Simulation summary

crystal  symmetry  theory  n(Rb 4p) per atom summed over filled states  barycentre of the filled part of the Rb 4p band referenced to the Fermi energy [eV]  n(Zn 3d) per atom summed over filled states  barycentre of the filled part of the Zn 3d band referenced to the Fermi energy [eV]  n(F 2p) per atom summed over filled states  barycentre of the filled part of the F 2p band referenced to the Fermi energy [eV]
Zn2RbF6  No. 162  r2SCAN  6.0  -6.98  9.8  -3.91  5.7  -2.27